DFT results

[r2SCAN] MgRu (P4/nmm, tetragonal): shear modulus = 66 GPa, Young's modulus = 159 GPa
[r2SCAN] HfNi8InGa6(110) slab (Pm-3m, cubic) (remark: on the HfNi4InGa2 side of (110), C next to Hf, H to Hf and Ni): barrier to splitting gaseous CH4 in r2SCAN = 0.58 eV, barrier to splitting adsorbed CH4 in r2SCAN = 0.88 eV, transition-state energy for splitting CH4 in r2SCAN = 0.58 eV, energy of CH4's fragments side by side in r2SCAN = 0.08 eV
[r2SCAN] Ba6Si2O9S (Fm-3m, cubic): energy of formation = -3.00 eV per atom
[HSE06] Ba6RuPo2 (Fm-3m, cubic): calculated band gap = 0.00 eV
[r2SCAN] Ag5CrF8 (P2_1/c, monoclinic): shear modulus = 7 GPa, Young's modulus = 20 GPa
[r2SCAN] CuTi3S6 (R3m, rhombohedral): volume = 18.6 Å³ per atom
[HSE06] CrBO3 (Pnma): calculated band gap = 4.01 eV
[r2SCAN] MnPd15S16 (I-4, tetragonal): net moment = 0.00 μB per atom
[r2SCAN] TiNiCu (I4mm, tetragonal): net moment = 0.00 μB per atom
[r2SCAN] NaCo4As12 (Im-3): largest atomic moment = 0.25 μB, magnetisation = 0.04 T, size of the spin polarisation at Fermi level = 69 %, lead of parallel spins over the best other order = 5.1 meV per magnetic atom
[HSE06] Cs6K3Al3H4F14 (Immm, orthorhombic): calculated band gap = 5.20 eV
[r2SCAN] BaAl2Si2O8 (P-3): density = 3.28 g/cm³, energy above competing phases = -46 meV/atom, cohesive energy = 6.45 eV/atom [lab value: BaAl2Si2O8 (barium feldspar, C2/c): density 3.37 g/cm³]
[r2SCAN] Sr7Sn23Sb2O32 (P1), (001) surface: surface energy = 0.44 J/m²
[r2SCAN] HfCo2Si2 (Pbcm, orthorhombic): root-mean-square Fermi velocity = 2.75 10⁵ m/s, plasma frequency along a = 2.55 eV, plasma frequency along b = 3.24 eV, plasma frequency along c = 2.47 eV
[r2SCAN] Pb3TiO5 (P21): density = 7.66 g/cm³, energy above competing phases = 32 meV/atom, cohesive energy = 4.97 eV/atom
[the study of doping limits (r2SCAN+rVV10, against HSE06's band edges)] CaTbAlTe4 (Pnma, orthorhombic): p-type doping limit above the valence-band top = 0.76 eV, n-type doping limit below the conduction-band bottom = 0.45 eV, lower doping limit = 0.45 eV
[r2SCAN] Ga2TiO5(120) slab (P2_1/c, monoclinic): surface energy = 1.01 J/m²
[r2SCAN+rVV10] SrPbSe2 (R-3m, rhombohedral), neutral V_{Pb}: change of the net moment by a vacancy = 0.00 μB
[HSE06] Be4Se3S (Pmn2_1, orthorhombic), carriers: holes: hole mass in HSE06, in the lightest direction = 0.48 mₑ, hole mass in HSE06, in the heaviest direction = 1.20 mₑ, assured density-of-states mass of the holes in HSE06 = 0.61 mₑ, complexity factor of the holes in HSE06 = 0.9, assured complexity factor of the holes in HSE06 = 0.9, least vertical distance from the holes' band to the next, near its edge, in HSE06 = 0.09 eV
[learned potential, on a structure that it relaxed and DFT didn't] NiZnSi(101) slab (P4/nmm, tetragonal): adsorption energy of H by a learned potential, on a structure that it relaxed and DFT didn't = 0.14 eV, adsorption energy of CO by a learned potential, on a structure that it relaxed and DFT didn't = -1.11 eV, adsorption energy of H less that of CO by a learned potential, on a structure that it relaxed and DFT didn't = 1.25 eV
[r2SCAN+rVV10] ScOF (R-3m, rhombohedral): bulk modulus = 173 GPa
[r2SCAN] Sc3W8N16 (R-3m, rhombohedral): density = 11.06 g/cm³, energy above competing phases = 36 meV/atom, cohesive energy = 6.51 eV/atom, states at Fermi level = 0.22 per eV per atom
[r2SCAN] V3Re2Os2Al(100) slab (I4/mmm, tetragonal): surface energy = 3.24 J/m²
[r2SCAN] TlTiTe2 (P-3m1), (01-11) surface: surface energy = 0.27 J/m²
[r2SCAN+rVV10] Nb6I13F (Aea2, orthorhombic): bulk modulus = 16 GPa
[r2SCAN] Zr3Pt2CuIn2Sb(310) slab (Cm, monoclinic) (remark: may be polar): surface energy = 1.79 J/m²
[r2SCAN] Ac2Ti3O9 (I4/mcm, tetragonal): energy of formation = -3.56 eV per atom
[r2SCAN] Cs2NiPt3Ge4(01-1) slab (P1, triclinic), non-spin-polarized: surface energy = 0.45 J/m²
[r2SCAN+D4] Li3Ag14HBr18 (P31m, trigonal), non-spin-polarized: density = 5.01 g/cm³
[r2SCAN] TlAgCd2Se2S2 (Fmm2, orthorhombic): volume = 27.2 Å³ per atom
[HSE06] BaMg2N2 (P-3m1, trigonal): calculated least direct gap = 2.29 eV, calculated band gap with spin-orbit coupling = 1.93 eV
[r2SCAN] NaAc3CdO6 (R3m, rhombohedral): volume = 17.6 Å³ per atom